DFT results

* YSc4N5 (Immm), +1.6% biaxial strain in the (001) plane: PBEsol average volume per atom 12 A^3/atom